PBEsol + defect scattering theory predicts that a N interstitial defect adjacent to a Zr vacancy defect in orthorhombic ZrSi2 (Cmcm, #63) (remark: not checked against measurements) has a Tr(Δρ0)/(3c) (c → 0) of 76.2 μΩ cm per at.%.

HSE06 predicts that F at the O position adjacent to Ge at the La position in hexagonal La2O3 (charge -1, spin 1/2, on the O site with 4 La at a mean 2.39 Å, about C1 symmetry, nucleus: Ge with 2 O at 1.93 to 1.99 Å and 1 La at 3.24 Å, part of the defect and with the most spin) (remark: this charge is never the stable one; the isotropic part lacks core polarization) has an a_iso(⁷³Ge) of 44.0 MHz and an anisotropic ⁷³Ge hyperfine coupling constant b (A∥ = a + 2b) of -26.5 MHz.